Computed values

Pt₅Pd(110) (P4/mmm, #123), film thickness 7.8 Å by HSE06 hybrid DFT -> density of states within about 0.2 eV of the Fermi level 0.963 states/eV per atom
Ca₅Cu₂In (Fmmm, #69), In(Ca)⁰ defect (14-fold site), 32-atom supercell by r2SCAN meta-GGA -> mean outward shift of the defect site's first shell of neighbours -0.086 Å, largest shift of a host atom 0.208 Å
CaOF (C2/m), Cl substituting for O, 1 in 8 by r2SCAN+D4 -> calculated gap between filled and empty levels 1.901 eV
GaB₃P₄ (Amm2, #38) by r2SCAN meta-GGA -> shear modulus (Hill average) 89.86 GPa, Young's modulus (Hill average) 218.2 GPa, energy of mixing from GaP and BP in the P42/mnm structure 197.0 meV/atom, Poisson's ratio (Hill average) 0.214, Vickers hardness (empirical estimate) 13.57 GPa, longitudinal speed of sound in a polycrystal 8.715 km/s